Calculated properties

| formula | space group | system | functional | remark | result |
|---|---|---|---|---|---|
| HfZrCN | R3m | neutral Hf vacancy, 28-atom cell, from the pure elements | PBEsol | doubtful: it includes the strain energy of another functional's geometry | formation energy E$_{f}$ 6.2 eV |
| Ti3VO8 | Cmmm | neutral H interstitial, 24-atom cell | PBEsol | - | electronic density of states near the Fermi level (within about 0.4 eV) 0.311 states/eV per atom; total magnetic moment per cell 3 Bohr magnetons; max. atomic spin moment m$_{s}$ 0.910 Bohr magnetons |